Calculated properties

Within GGA-PBEsol, Pb6STe2Se3 (C2/m) is found to have a Pb6STe5–Pb6SSe5 mixing energy (C2/m endmembers as reference) of 2.369 meV atom⁻¹.
Pb6STeSe4 (Cm) was studied in HSE, where its Pb6STe5–Pb6SSe5 mixing energy (C2/m endmembers as reference) equals 4.369 meV atom⁻¹.